Calculations on Ba3Hf2SnO9 [P4/mmm] with HSE06@PBE yield a calculated largest energy gap near the Fermi level of 4.438 eV and a calculated energy of the lowest unoccupied state relative to the highest occupied state of 4.438 eV.
Calculations on neutral Al on the In site (AlIn) in InGaAl₂O₆ [R3] (40-atom cell) with HSE06@PBE yield a calculated largest energy gap near the Fermi level of 4.930 eV and a calculated energy of the lowest unoccupied state relative to the highest occupied state of 4.930 eV.